1. Cu5TiAs (P4/mmm, tetragonal): optPBE-vdW electronic density of states near the Fermi level (within about 0.2 eV) 0.729 states/eV per atom
2. Pd2NpSi2 (I4/mmm, tetragonal), +2.4% (110) biaxial strain: DFT-PBEsol (remark: not the ground state) net magnetic moment μ 0.8 μ_B/atom
3. perovskite KNiF3 (Pm-3m), -0.75% biaxial strain in the (001) plane: TPSS maximum site-projected spin moment 1.601 Bohr magnetons [measured: unstrained KNiF3 (perovskite, Pm-3m): ordered moment = 2.2 μB (for Ni)]
4. ZnNa2Br4 (Cmmm, orthorhombic), (001) in-plane biaxial strain of +2%, no out-of-plane cell relaxation: HSEsol computed direct gap Eg,dir 4.344 eV
5. beta-dialuminium titanium pentaoxide (Cmcm, orthorhombic): MACE-MPA-0 (machine-learned potential) formation energy -3.2 eV/atom [measured: formation enthalpy = -2625.5 kJ/mol (298 K)]
6. Co3NbB2 (P6/mmm, hexagonal): PET-OMat-S (machine-learned potential) G_Hill 147.3 GPa, isotropic Young's modulus in the Voigt–Reuss–Hill (VRH) scheme 371.8 GPa, c11 426.4 GPa, c12 129.1 GPa, c13 206.2 GPa, c33 409.1 GPa
7. Sn3Y5 (P63/mcm, hexagonal): DFT (r2SCAN) mass per unit volume 5.807 g cm⁻³, mean NN distance 3.113 angstrom, lattice parameter a 8.955 angstrom, cell length c 6.593 angstrom, avg. NN distance at the Sn site (11 neighbors) 3.366 angstrom [measured: a = 8.902, c = 6.536 Å (precipitate in Ti alloy)]
8. NiPd3Mo (C2/c, monoclinic): PET-OMat-S (machine-learned potential) bulk modulus 197 GPa